DFT results

| Formula | System | Theory | Remark | Result |
|---|---|---|---|---|
| amorphous InGaZnO4 | O atom (neighbours Zn at 1.98 Å (which has 5 O), Zn at 2.09 Å (4 O), In at 2.14 Å (4 O), In at 2.36 Å (3 O); 3.03 Å from the defect) at an O vacancy holding one H (charge -1; as H on metal; the missing O was bonded to 2 In, 1 Ga and 1 Zn; nearest metals Zn at 1.6 Å, Ga at 2.2 Å, In at 2.4 Å, Ga at 3.1 Å and In at 3.3 Å) | DFT-r2SCAN | such values missed their lab check; a learned potential made the glass; metals trap two of the electrons, and in HSE06 such forms are almost never as stable as charge +1 | quadrupole coupling C_Q of ¹⁷O -4.35 MHz; field-gradient asymmetry η 0.57 |
| SiO2(101) (α-cristobalite, NH2 coverage 4.9 nm⁻²) | reaction N-H* + RuO4 → N-RuO3(OH)*, 1.63 nm² cell, gas at 10 Pa | transition-state theory on r²SCAN+rVV10 | this method missed its lab check on sticking probabilities; the slab has a lower form; the surface is metastable, as it has a lower form | Arrhenius activation energy of the reaction from the adsorbed state (250 °C) 1.32 eV; log10 of the prefactor of the reaction from the adsorbed state in s⁻¹ (250 °C) 12.4; log10 of the rate constant of the reaction from the adsorbed state in s⁻¹ (250 °C) -0.4; log10 of the reverse rate constant in s⁻¹ (250 °C) 8.6; log10 of the forward rate per site in s⁻¹, ignoring the reverse reaction (250 °C) -8.1 |